Calculated properties

orthorhombic Mg5Al2Zn [Amm2, orthorhombic]
functional: GGA-PBE
remark: doubtful
ΔE_mix vs. Amm2 Mg5Al3 and Amm2 Mg5Zn3: 8.464 meV/atom